Computed values

crystal & symmetry & theory & remark & calculated band gap [eV] \\
\hline
rhombohedral Sm$_3$Tb$_5$N$_8$ & R-3m, No. 166 & HSE & 4f levels left out & 0.72 \\
C12H13N3O2S & P-1 & HSE & - & 3.76 \\
C12H12CaN2O8 & P21/c & HSE & - & 3.89 \\
MgNiP2O7 & P21/c & HSE & - & 5.76 \\